Simulation summary

LDA run on YNiP2 (I-4m2) (remark: doubtful: it includes the strain energy of another functional's geometry) finished: E_form = -1.13 eV atom⁻¹
HSEsol run on LaRh4Sn6(001) (I-42m), film thickness 14.4 Å (remark: doubtful: it includes the strain energy of another functional's geometry) finished: surface energy γ = 1.31 J m-2
PBEsol run on Ta4AuSiC2 (P-6m2) finished: E_form = -0.55 eV atom⁻¹
SevenNet-0 (machine-learned potential) run on Zr5Ti3N8 (P4/mmm) finished: E_form = -1.68 eV atom⁻¹